First-principles data

Ag₈Ni (I4/mmm) by EAM (force field) -> lowest zone-centre optic mode frequency (negative when imaginary) 85.41 cm⁻¹
CO2 (R-3c), at 4 GPa by BLYP+D3 -> lowest zone-centre optic mode frequency (negative when imaginary) 59.25 cm⁻¹
LaAuCdAs2 (P3m1) by HSE06 -> lowest zone-centre optic mode frequency (negative when imaginary) 46.66 cm⁻¹
Hf2CoMg (F-43m) by PET-OMat-S (machine-learned potential) -> lowest zone-centre optic mode frequency (negative when imaginary) 43.01 cm⁻¹
La₂PAs (P4/mmm) by MACE-MPA-0 (machine-learned potential) -> lowest zone-centre optic mode frequency (negative when imaginary) 75.28 cm⁻¹
TaZrCoSi₂ (C2/m) by PET-OMat-S (machine-learned potential) -> lowest zone-centre optic mode frequency (negative when imaginary) 103.8 cm⁻¹
RbVS₂O₈ (C2/m) by PET-OMat-S (machine-learned potential) -> lowest zone-centre optic mode frequency (negative when imaginary) 56.70 cm⁻¹
Ga₂TeSe (P6₃mc), (0001) plane strained biaxially by -0.8% by PET-OMat-S+D3(BJ) (machine-learned potential) -> lowest zone-centre optic mode frequency (negative when imaginary) 17.32 cm⁻¹
Ga4AlInN6 (Cmmm), -1.6% uniaxial strain along [001] by HSE06 -> lowest zone-centre optic mode frequency (negative when imaginary) 82.41 cm⁻¹
Rb2CuCl3 (I4/mmm) by PBEsol -> lowest zone-centre optic mode frequency (negative when imaginary) -98.35 cm⁻¹, average electronic part of the relative permittivity 3.021, directionally averaged long-wavelength refractive index 1.738, optical birefringence (extraordinary minus ordinary) 0.075
ZrTaAl (P6₃/mmc) by EAM (force field) -> lowest zone-centre optic mode frequency (negative when imaginary) -57.77 cm⁻¹
CaNiSi3 (Cmmm) by PBEsol -> lowest zone-centre optic mode frequency (negative when imaginary) 99.01 cm⁻¹
BaPbIrGe₂ (I4mm) by PBEsol -> lowest zone-centre optic mode frequency (negative when imaginary) 60.65 cm⁻¹
Ca₂AgPt₃ (R-3m) by PBEsol -> lowest zone-centre optic mode frequency (negative when imaginary) 61.57 cm⁻¹
Ag₅Al₆ (Immm) by MACE-MPA-0 (machine-learned potential) (remark: doubtful: it relaxed to a cell whose proportions differ from the given one's by over 8%) -> lowest zone-centre optic mode frequency (negative when imaginary) 45.73 cm⁻¹
Hf₂NbSn (Cmcm) by PBEsol -> lowest zone-centre optic mode frequency (negative when imaginary) 74.66 cm⁻¹
hafnium oxysulfide (P2₁3), under uniaxial strain of +3% in the [001] direction, other dimensions fixed by PBEsol -> lowest zone-centre optic mode frequency (negative when imaginary) 99.01 cm⁻¹, average electronic part of the relative permittivity 7.253, directionally averaged long-wavelength refractive index 2.693
BaSc2S4O12 (P-1) by MACE-MPA-0 (machine-learned potential) -> lowest zone-centre optic mode frequency (negative when imaginary) 48.33 cm⁻¹
HfMn₂Zn₃ (P4/mmm) by PET-OMat-S (machine-learned potential) (remark: not the ground state) -> lowest zone-centre optic mode frequency (negative when imaginary) 94.22 cm⁻¹
Sr₅PbSe₆ (P-31m) by GAM -> lowest zone-centre optic mode frequency (negative when imaginary) 31.66 cm⁻¹
RbZnInCl₆ (P312) by optPBE-vdW -> lowest zone-centre optic mode frequency (negative when imaginary) 54.57 cm⁻¹
Sr₆Ga₂O (Fm-3m) by HSE06 -> lowest zone-centre optic mode frequency (negative when imaginary) -51.51 cm⁻¹
Zr2I5Br (Amm2) by PET-OMat-S+D3(BJ) (machine-learned potential) -> lowest zone-centre optic mode frequency (negative when imaginary) 44.62 cm⁻¹
CoPdSi (P6₃/mmc) by SevenNet-l3i5 (machine-learned potential) -> lowest zone-centre optic mode frequency (negative when imaginary) 69.64 cm⁻¹